DFT results

| crystal | space group | case | method | remark | result | experiment |
|---|---|---|---|---|---|---|
| α-cristobalite silica | - | - | DFT (r2SCAN) | - | mean electron effective mass 0.53 electron masses | SiO2 (amorphous): electron mass 0.5 m_e (film, tunnelling effective mass, thermally grown thin oxide, Fowler-Nordheim tunnelling) |
| SrSbAsO6 | P312 | +4.5% shear strain between [1-100] and [0001] | DFT (r2SCAN) | - | calculated band gap 3.8 eV | - |
| Ti2VIr2CoAl2 | #23 | - | DFT-PBEsol | - | net magnetic moment 0.4 μB per atom | - |
| ordered Zr0.25Ti0.75S2 | #166 | - | r2SCAN+D3(BJ) | - | density 3.305 g/cm³; mean distance to the nearest neighbour 2.438 Å; lattice constant a 6.956 Å; lattice constant c 17.67 Å; mean distance from the Zr site to its 6 nearest neighbours 2.527 Å | - |
| silver thiophosphate | #31 | -3.6% uniaxial strain along [010] | PET-OMat-S+D3(BJ) (machine-learned potential) | - | energy relative to the unstrained cell 4.588 meV/atom; uniaxial stress, positive in tension -1.875 GPa | - |
| 3R-tantalum diselenide | #160 | at 8 GPa | r2SCAN+D3(BJ) | - | density of states within about 0.2 eV of the Fermi level 0.717 states/eV per atom; mean Fermi velocity 3.127 10⁵ m/s | - |
| Ag2Cu3CoSn2 | #6 | at 8 GPa | MS1 | - | density of states within about 0.2 eV of the Fermi level 0.445 states/eV per atom | - |
| Hf3N4 | C2/m | - | DFT (r2SCAN) | - | calculated band gap 1.3 eV | Hf3N4 (cubic (c-Hf3N4), I-43d): band gap 1.8 eV |
| Mg2Cd3S3Se2 | #160 | - | PET-OMat-S (machine-learned potential) | - | volume 26 Å³ per atom | - |
| krypton | #166 | - | rVV10 | - | bulk modulus 5 GPa | Kr (solid, Fm-3m): bulk modulus 3.34 GPa (4 K, piston-cylinder compression) |
| Ru3Ni2Al5 | #10 | +1.5% biaxial strain in the (001) plane | DFT (r2SCAN) | - | lattice constant a 6.570 Å; lattice constant b 3.068 Å; lattice constant c 6.424 Å; density 7.125 g/cm³; mean distance to the nearest neighbour 2.514 Å; shortest distance from Ni to its first shell of neighbours 2.508 Å | - |
| C4H3Cl2NS | P21/c | - | r2SCAN+D3(BJ) | - | shortest distance from N to its first shell of neighbours 1.296 Å; longest distance from N to its first shell of neighbours 1.368 Å | - |
| VB4 | Immm | - | hybrid DFT (HSE06) | - | volume 8 Å³ per atom | - |
| HfTi4C4P | #139 | - | MACE-MPA-0 (machine-learned potential) | without LO-TO splitting | highest zone-center phonon frequency 667 cm⁻¹ | - |
| ordered Hf0.125Ti0.875O2 | #1 | -2% uniaxial strain along [001] | DFT (r2SCAN) | - | mean electron effective mass 1.33 electron masses | - |
| Sr3RuO6 | #12 | - | TM | - | density of states within about 0.2 eV of the Fermi level 0.454 states/eV per atom; spin polarisation near the Fermi level 99.77 %; largest spin moment on one atom 1.340 μB | - |